Within rev-vdW-DF2, the reaction RuF₅* + Al* → RuF₄* + AlF* on Al-terminated RuAl(100) precovered with 14.9 Al per nm² (simulation cell of 1.07 nm² in the surface plane) (remark: the surface itself rearranges; the layer is metastable; the barrier may be too low, as DFT didn't follow the whole path; further bonds break past the saddle) is found to have a Ru-F separation at the saddle point for the dissociating bond of 2.19 angstrom, a TS F···Al distance (bond formation) of 2.96 angstrom, a rigid-slab imaginary frequency at the first-order saddle point, given as a positive number of 225 cm^-1, a net Bader charge of the adsorbate at the transition state of -3.61 e and a zero-point energy contribution to the forward activation barrier of -0.04 eV.